PW6B95-D3(BJ)//ωB97X-D3(BJ) gives the gas-phase formation of MoO2(OOH)I and HI from MoO2I2 and H2O2 by protonolysis (remark: the same calculation in ωB97M-V missed its lab check on activation energies) an activation enthalpy at 298 K relative to the separated reactants on the singlet surface of 45.2 kJ mol⁻¹.
PBEsol ΔSCF on r²SCAN+rVV10 geometries predicts that a surface O atom (bonded to 2 H and 2 La; donating an H bond to O; 0.2 Å below the adsorbate-free surface's top heavy atom) beside reacted Cl2 (split into 2 × Cl (on La)) on hexagonal La2O3(0001) hydroxylated to 10.0 OH groups/nm² (surface coverage 0.83 nm⁻²) (remark: its lab check passed, but had no case like this; one of several forms of this termination; the surface is metastable, as it has a lower form; other products may be lower; a little less sure, as it converged slowly) has an EB(O 1s) (adsorbate-free surface E_vac = 0, calibrated to one experimental line) of 536.82 eV.
r²SCAN+rVV10 gives β-Si3N4(10-10) with 4.5 HBr/nm² adsorbed on the bare surface (simulation cell with a 1.32 nm² cross-section parallel to the surface) (remark: a rebuilt layer, which a real surface needn't reach) a change in the vacuum level from the unmodified surface, with potentials aligned deep in the slab of -0.48 eV.
harmonic transition-state theory on r²SCAN+rVV10//rev-vdW-DF2 gives the reaction MoH2(EtCp)2* → MoH2(EtCp)* + (EtCp)* on Mo(110) (remark: the same calculation in rev-vdW-DF2 missed its lab check on barriers; an adsorbate's ring lies on the surface, and has nearly left its metal; it probably has a faster way to split) a base-10 logarithm of the forward reaction rate constant in s⁻¹ at 200 °C of 8.5, a base-10 logarithm of the forward reaction rate constant in s⁻¹ at 300 °C of 9.3 and a base-10 logarithm of the forward reaction rate constant in s⁻¹ at 400 °C of 9.8.
PBEsol gives a kink in the step along [011] on the (100) surface of Rh (Fm-3m) (unreconstructed, from the vicinal (29 -5 3) surface with kinks 10.7 Å apart and terraces 9.7 Å wide, for the Rh atom with 11 neighbours within 3.20 Å) a displacement u⊥ from the bulk lattice site (normal to the vicinal plane, positive outwards) of 0.03 Å, a mean signed deviation of bond lengths from their bulk values of -0.6 % and a centre of the occupied d band (εd − EF) of -2.99 eV.
r²SCAN+rVV10 predicts that one Sc atom on a substrate-free InSe single layer with an isolated Se vacancy in the uppermost Se plane (adsorption geometry, approach from the underside) has a QB(Sc) of 1.48 e, a Hirshfeld magnetic moment of Sc of 0.57 Bohr magnetons, a total spin moment of the cell of 1 Bohr magnetons, a minimum Sc–Se separation of 2.51 Å and a minimum Sc–In separation of 2.99 Å.
optB88-vdW on rev-vdW-DF2 geometries gives an ordered monolayer of the alcohol C4H10O (R-OH → RO* + H*, R = butyl, H* on a surface anion) on bare rutile TiO2(110) (remark: not checked against measurements; sensitive to the slab's thickness; a small difference, which magnifies errors; at one density or more, protons moved, so the layer isn't quite the equation's product) an incremental reaction energy per added molecule (2.61 → 3.49 nm⁻², negative if exothermic) of -1.9 eV.
PBEsol on HSE06 geometries predicts that the scandium-vacancy pair (Sc_Ga–V_N) in GaN (charge +2, spin 1/2, about Cs symmetry, nucleus: Ga with 4 N at 1.93 to 2.00 Å, 5.52 Å from the atom with the most spin, mean of 2 alike) (remark: rough, as it's sensitive to the k-mesh; the isotropic part lacks core polarization) has an A_iso(⁶⁹Ga) of 35.1 MHz and a ⁶⁹Ga anisotropic hyperfine parameter b (A∥ = a + 2b) of 2.22 MHz.
r²SCAN+rVV10//rev-vdW-DF2 predicts that the elementary step CH3CH2OH* → CH2CH2OH* + H* on the Ir(111) surface precovered by 2.5 Me-amd nm⁻² (1.61 nm² cell, Me-amd: N,N'-dimethylacetamidinate) (remark: not checked against measurements) has a reaction energy for separately adsorbed reactants and products of -0.06 eV.
r²SCAN predicts that hydrogen interstitial (H_i) in amorphous In-Ti oxide with In:Ti = 5:1 (+1 charge state, OH with O bonded to In×2 (2.21/2.25 Å), d(H···O) = 1.96 Å to the next O) (remark: a learned potential made the glass; this method's wavenumbers just missed their lab check) has a harmonic ν(O-H) of 3534 cm⁻¹, an O–H bond length of 0.975 Å and a Bader charge of the hydrogen atom of 0.57 e.
PBEsol predicts that a free-standing (111) slab, 0.68 nm thick, of Pt (Fm-3m, No. 225) (slab of 3 atomic layers, ordered Cl adlayer (7.5 atoms/nm²) on the top surface, 300 K, transport along [1-21]) (remark: not checked against measurements; the adsorbed atoms are so close that they probably repel and overlap) has a conductance per unit width in the ballistic limit of 14.2 G₀/nm, a ballistic conductance per unit cross-sectional area of 1.63 ×10¹⁵ S/m², a per-area ballistic conductance ratio (G/A)/(G/A)_bulk of 0.751, a σ/σ_bulk (same constant τ) of 0.618 and a ballistic conductance ratio G/G_clean (same crystallographic direction) of 0.900.
transition-state theory with Eckart tunneling on PBE0-D3(BJ)//ωB97X-D3(BJ) predicts that the protolysis reaction RhCl(PF3)2(g) + (CH3)2NNH2(g) → Rh(CH3N(CH3)NH)(PF3)2(g) + HCl(g) (remark: the same calculation in ωB97M-V missed its lab check on rates; overstated, as the saddle lies below the reactants; the pair may be trapped as a complex) has a log10 rate constant (cm3 molecule-1 s-1, 100 °C, high-P limit) of -9.6, a log10 rate constant (cm3 molecule-1 s-1, 200 °C, high-P limit) of -10.2, a log10 rate constant (cm3 molecule-1 s-1, 300 °C, high-P limit) of -11.1 and a log10 rate constant (cm3 molecule-1 s-1, 400 °C, high-P limit) of -11.8.
r²SCAN+rVV10 predicts that Ca and Nb co-doped wurtzite GaN (25% and 12.5% of cation sites, respectively) (cell and ions relaxed to zero stress, single Ga30Ca12Nb6N48 SQS cell) (remark: the same calculation in HSE06 missed its lab check) has a calculated band-gap energy (counting any defect levels) of 1.57 eV.
ωB97X-D3(BJ) predicts that the transition state of the gas-phase ligand exchange Ru(CH3)Cp(CO)2 + Zn(C2H5)2 → Ru(C2H5)Cp(CO)2 + Zn(C2H5)(CH3) (via the spin-singlet route) has a Zn···C separation in the nascent bond of 2.04 Å and a Mayer bond order of the forming Zn-C bond of 0.79.
PBEsol predicts that a 2-atom Zn cluster on the bare, p(2×2)-reconstructed Si(100) surface with buckled dimers (most stable cluster geometry obtained, surface reaction not included) (remark: the same calculation in r2SCAN+rVV10 missed its lab check) has a −E_form per atom of the adsorbed cluster, relative to isolated adatoms (positive = stable) of 0.08 eV, an energy required to detach a single atom from the cluster onto the bare surface as an isolated adatom of 0.17 eV, an excess energy per atom relative to the bulk metal of 0.11 eV and a cluster binding energy per atom with respect to atoms in vacuum (> 0 if bound) of 1.47 eV.
PBEsol predicts that lanthanum at the coincidence-lattice interface of copper (111) with the (0001) face of β-phase Si3N4 (A = 0.50 nm² per solute, coincidence lattice of 9:1 surface meshes, azimuthal rotation 0°, Si3N4 strained by -0.3% and -0.3%) (remark: the same calculation in r2SCAN missed its lab check; an idealized interface, with no sites tried inside the Si3N4; the conductor would break within itself first; the fracture surfaces are metastable) has a change in ideal work of separation per segregant atom, Rice-Wang thermodynamic model, segregant on the Cu fracture surface (negative if embrittling) of -1.53 eV.
LAK on r²SCAN geometries gives an O atom (bonded to 2 Ga and 1 Zn; 3.87 Å from the defect) at an O vacancy holding one H (charge +1; as H on metal; the missing O was bonded to 2 Ga and 1 Zn; nearest metals Ga at 1.7 Å, Zn at 2.0 Å, Ga at 2.5 Å, Zn at 2.9 Å and Ga at 3.1 Å) in Ga-Zn-O in the amorphous phase (Ga:Zn at. ratio 2:1) (remark: such values missed their lab check; a learned potential made the glass; includes a lasting rearrangement of the glass) a ¹⁷O C_Q of 5.13 MHz.
r²SCAN predicts that the scandium-silicon pair (Sc_Hf–Si_Hf) in ferroelectric orthorhombic HfO2 (charge -1, C1 symmetry, atom: the defect's Si, with 4 O as neighbours) (remark: the structure may be metastable in r2SCAN) has an Einstein wavenumber ν̃_E in the stiffest direction with the remaining atoms held fixed of 597 cm⁻¹, a ν̃_E (intermediate-stiffness axis, all other atoms fixed) of 544 cm⁻¹ and a lowest principal Einstein frequency of the atom with the rest of the lattice held fixed of 488 cm⁻¹.
rev-vdW-DF2 on r²SCAN+rVV10 geometries predicts that one N atom on freestanding h-BN monolayer with a 4-atom nanopore (one B and its 3 nearest neighbours missing) (remark: r2SCAN+rVV10 missed the one such barrier measured; bonds of the sheet break open; only between two bound sites, not for getting free; leaving the opening costs more; changing places with one of the sheet's atoms may be far easier; partly strain, at r2SCAN+rVV10's lattice constant) has an activation barrier for migration from the landing site through the 2D layer of 0.03 eV.
PBEsol at r²SCAN's lattice gives the nitrogen-titanium pair (N_O–Ti_Mg) in MgO (charge +1, C4v symmetry, local vibrational mode: the only one, mainly a stretch of Ti-N) (remark: its lab check passed, but had no case like this) a wave number within the harmonic approximation of 809 cm⁻¹.
r²SCAN gives an H atom (neighbours Zn at 1.67 Å (which has 3 O), Zn at 1.69 Å (3 O); nearest O at 2.79 and 2.87 Å) at an O vacancy holding one H (charge 0; as H on metal; the missing O was bonded to 1 Ga and 2 Zn; nearest metals Ga at 1.8 Å, Zn at 1.9 Å, Zn at 1.9 Å, Zn at 3.2 Å and Zn at 3.3 Å) in Ga-Zn-O in the amorphous phase (Ga:Zn at. ratio 1:5) (remark: not checked against measurements; a learned potential made the glass; it may ionize in a larger cell; this form is never the stable one in HSE06) an isotropic hyperfine constant A_iso of ¹H of 138 MHz, a ¹H A-tensor principal value (smallest by absolute value) of 135 MHz, a ¹H A-tensor principal value (middle by absolute value) of 136 MHz and a ¹H hyperfine coupling tensor principal component (largest in magnitude) of 145 MHz.
PBEsol on r²SCAN geometries predicts that titanium on a rhenium site at an I2-type (0001) stacking fault in Re (P63/mmc, No. 194) (remark: not checked against measurements) has a segregation energy at the site closest to the fault plane (negative = bound) of -0.454 eV.
r²SCAN predicts that the carbon-carbon pair (C_i–C_i) in cubic diamond (C) (charge -1, C1 symmetry, atom: the defect's C with the shorter distance to its nearest C, with 3 C as neighbours) has an Einstein wavenumber ν̃_E in the stiffest direction with the remaining atoms held fixed of 1567 cm⁻¹, a ν̃_E (intermediate-stiffness axis, all other atoms fixed) of 1372 cm⁻¹ and a lowest principal Einstein frequency of the atom with the rest of the lattice held fixed of 635 cm⁻¹.
LAK on r²SCAN geometries gives a Zn atom (bonded to 4 O; 3.84 Å from the defect) at an O vacancy with one H 2.2 Å away (charge -1; as H on metal; the missing O was bonded to 1 Ga and 3 Zn; the metals nearest to the vacant site are Zn at 1.5 Å, Zn at 1.9 Å, Zn at 2.1 Å, Ga at 2.3 Å and Ga at 3.4 Å) in Ga-Zn-O in the amorphous phase (Ga:Zn at. ratio 1:1) (remark: such values missed their lab check; a learned potential made the glass; the structure isn't a minimum in HSE06; metals trap two of the electrons) a ⁶⁷Zn quadrupole coupling C_Q (eQV_zz/h) of 20.5 MHz.